At the MACE-MPA-0+D3(BJ) (machine-learned potential) level, a zinc substitutional on bismuth (site 2 of 2) in Sr₂Bi₂O₅ [P2₁/m] (substituted fraction x = 1/8) shows a substitution energy of 1.08 eV.
According to DFT-HSE06, a lithium substitutional on nickel in Fe₂NiB₂ [P4/mbm] (substituted fraction x = 1/8) (remark: doubtful: it includes the strain energy of another functional's geometry) has a substitution energy of 1.22 eV.
According to vdW-DF-C09, a silicon substitutional on selenium in B4 magnesium selenide (substituted fraction x = 1/36) (remark: doubtful: it includes the strain energy of another functional's geometry) has a substitution energy of 5.43 eV.
At the r2SCAN+D3(BJ)-ATM level, a bromine substitutional on sulfur (site 2 of 6) in a sheet of W₄MoS₆Te₄ (substituted fraction x = 1/18) (remark: doubtful: it includes the strain energy of another functional's geometry) shows a substitution energy of 1.59 eV.
According to DFT-PBEsol, a nickel substitutional on palladium in Pd₃Au₃Ga₂ [P6̄2m] (substituted fraction x = 1/9) has a substitution energy of 0.61 eV.
According to DFT-PBEsol, a tin substitutional on silicon in Ag₂CdSiS₄ [Pmn2₁] (substituted fraction x = 1/4) has a substitution energy of 1.05 eV.
At the DFT-PBEsol level, As substituting for Co in C15 NbCo2 [Fd-3m] (1 in 16) shows a substitution energy of -1.16 eV.
According to PET-OMat-S+D3(BJ) (machine-learned potential), Ag substituting for Cu in KNaCuAs [P21/m] (1 in 8) has a substitution energy of -0.06 eV.
According to N12, a cadmium substitutional on zinc in RbZnInAs₂ [C2/m] (substituted fraction x = 1/6) (remark: doubtful: it includes the strain energy of another functional's geometry) has a substitution energy of 0.22 eV.
At the DFT-PBEsol level, a boron substitutional on silicon (site 3 of 5) in Ta₃Si₅C₈ [Pm] (substituted fraction x = 1/10) shows a substitution energy of 1.29 eV.
At the DFT-HSE06 level, a cadmium substitutional on copper in AgCu₂PS₄ [I4̄2m] (substituted fraction x = 1/8) (remark: doubtful: it includes the strain energy of another functional's geometry) shows a substitution energy of 1.71 eV.
At the BLYP level, Na substituting for Ca in Ca2SnO4 [Pbam] (1 in 8) (remark: doubtful: it includes the strain energy of another functional's geometry) shows a substitution energy of 4.76 eV.
At the PET-MAD-S 1.6 (machine-learned potential) level, Hf substituting for Sc in ScCo3B2 [P6/mmm] (1 in 6) shows a substitution energy of -0.17 eV.
According to AM05, a platinum substitutional on cobalt (next to 8 Si) in VCo₃Si₅ [I4̄m2] (substituted fraction x = 1/12) (remark: doubtful: it includes the strain energy of another functional's geometry) has a substitution energy of -0.08 eV.
According to DFT-HSE06, Cd substituting for Al (site 2 of 2) in InAl2B2As5 [Cm] (1 in 6) has a substitution energy of 1.72 eV.
According to DFT-r2SCAN, a beryllium substitutional on germanium in copper germanium telluride (Cu₂GeTe₃) [Cm] (substituted fraction x = 1/5) has a substitution energy of -0.68 eV.
According to r2SCAN+D3(BJ), a nitrogen substitutional on oxygen (site 1 of 3) in USeO₅ [P2₁/m] (substituted fraction x = 1/20) has a substitution energy of 4.50 eV.
At the DFT-r2SCAN level, a calcium substitutional on manganese in Heusler MnCo₂Si [Fm3̄m] (substituted fraction x = 1/8) shows a substitution energy of 3.10 eV.
At the mBEEF level, a barium substitutional on strontium (4-fold site) in Sr₅Ag₃ [Fmmm] (substituted fraction x = 1/20) (remark: doubtful: it includes the strain energy of another functional's geometry) shows a substitution energy of 0.09 eV.
According to MACE-MPA-0+D3(BJ) (machine-learned potential), a chlorine substitutional on bromine in hexagonal lanthanum bromide (substituted fraction x = 1/18) has a substitution energy of -0.41 eV.
According to DFT-PBEsol, a silver substitutional on palladium (4-fold site) in Y₂Pd₃ZnSi₄ [P4̄m2] (substituted fraction x = 1/12) has a substitution energy of 1.38 eV.
According to rVV10, a germanium substitutional on bismuth (site 3 of 4) in Bi₄Sb₂S₂Te₇ [P1] (substituted fraction x = 1/8) has a substitution energy of 0.65 eV.
According to DFT-r2SCAN, a germanium substitutional on silicon in Bi₂Si₂O₇ [C2/m] (substituted fraction x = 1/6) has a substitution energy of 3.68 eV.
At the DFT-r2SCAN level, an iron substitutional on hafnium (15-fold site) in Hf₅Si₃ [P6₃/mcm] (substituted fraction x = 1/20) shows a substitution energy of 2.33 eV.
At the optB86b-vdW level, a selenium substitutional on oxygen (4-fold site) in orthorhombic perovskite lanthanum scandate (substituted fraction x = 1/24) (remark: doubtful: it includes the strain energy of another functional's geometry) shows a substitution energy of 5.40 eV.
According to SevenNet-l3i5 (machine-learned potential), an oxygen substitutional on carbon in Si₃C [P6̄m2] (substituted fraction x = 1/8) has a substitution energy of -1.29 eV.
At the PET-OMat-S (machine-learned potential) level, a magnesium substitutional on zinc in Cu₂ZnSnSe₃Te [Cm] (substituted fraction x = 1/4) shows a substitution energy of -0.91 eV.
According to SevenNet-0 (machine-learned potential), Co substituting for Rh in NbRhSi [Pnma] (1 in 8) has a substitution energy of 0.52 eV.
According to r2SCAN+D3(BJ)-ATM, a phosphorus substitutional on nitrogen (next to 1 Si) in HfGe₄SiN₈ [R3m] (substituted fraction x = 1/32) has a substitution energy of 3.66 eV.
At the DFT-r2SCAN level, a vanadium substitutional on hafnium in CaY₂HfAs₄ [P2/m] (substituted fraction x = 1/4) shows a substitution energy of 2.48 eV.
At the r2SCAN+D3(BJ) level, a bromine substitutional on selenium (site 2 of 4) in Ta₇Se₁₂ [C2/m] (substituted fraction x = 1/24) shows a substitution energy of 0.70 eV.
At the DFT-PBEsol level, Be substituting for Pb (site 2 of 2) in Pb3O4 [Pbam] (1 in 12) shows a substitution energy of -1.68 eV.